Q: What does DFT (PBE) give for the (110) surface of Sc2InAl2N5 (C2/m) (8.8 Å film)?
A: The conduction band minimum below the vacuum level is 2.83 eV.

Task: estimate the DFT (PBEsol) result for Ti_{W}⁰ in TiNbW2Al12 intermetallic (I4/mmm) (32-atom supercell).
Answer: density of states N(E) averaged over approximately E_F ± 0.4 eV 0.293 states/eV per atom

Q: What does DFT (r2SCAN) give for H_{i}⁰ in Ti6AlSiC4 (P-6m2) (48-atom supercell)?
A: The max. displacement of host atoms is 0.151 Å.

Q: What does DFT (PBEsol) give for Mg6SiGe2 (Immm) (remark: doubtful: the gap is so narrow that the bands may be crossed or inverted)?
A: The calculated min. direct gap is 0.329 eV.

Q: What does MACE-MPA-0 (machine-learned potential) give for the (110) surface of TaNbC2 (P4/mmm) (4.4 Å film)?
A: The γ_surf is 1.86 J/m^2.

Task: estimate the DFT (PBE) result for Ca2WSeO8 (I-4).
Answer: static ε_r 11.3

Q: What does PBE+D3(BJ) give for the (100) surface plane of lanthanum aluminum telluride LaAlTe3 (I-4m2) (film 4.4 angstroms in thickness) (remark: doubtful: it includes the strain energy of another functional's geometry)?
A: The γ_surf is 0.44 J/m^2.

Q: What does DFT (PBE) give for the (11-20) surface of CoPd (P-6m2) (9.3 Å film) (remark: doubtful: it includes the strain energy of another functional's geometry)?
A: The γ_surf is 1.88 J/m^2.